Simulation summary

| formula | symmetry | theory | remark | E_form [eV/atom] |
|---|---|---|---|---|
| SrCa4S5 | C2/m | PET-MAD-S 1.6+D3(BJ) (machine-learned potential) | - | -2.6 |
| AuAg3In8 | Pm-3m | r2SCAN+SOC | doubtful: it includes the strain energy of another functional's geometry | -0.1 |